Computed values

r2SCAN run on LiEuSiO4 (P21/c) finished: net magnetization = 0.86 μB/atom
r2SCAN+U run on MnBiSbO6 (P-31c) finished: net magnetization = 0.00 μB/atom